Formula, Space group, Case, Method, Remark, Result
ordered Hf0.5Zr0.5O2, "P21, no. 4", "K-on-Zr substitution (K_{Zr}), an ordered alloy", DD-RSH-CAM, a charge may not be stable, charge-state transition level (−/2−) referenced to the VBM 2.10 eV; charge-state transition level (−/2−) under the CBM 4.62 eV; charge-state transition level (2−/3−) referenced to the VBM 2.29 eV; charge-state transition level (2−/3−) under the CBM 4.43 eV
"stepped silicon (001)-(2×1) surface, nonrebonded SB edge structure, all other surface sites capped by H", -, "reaction SbH3(g) → SbH2* + H* (dissociative adsorption) at two neighbouring atoms of a step's edge (bare Si and bare Si), 4.73 nm² cell", r²SCAN+rVV10, -, new Sb-Si bond length in the product 2.62 Å; new H-Si bond length in the product 1.50 Å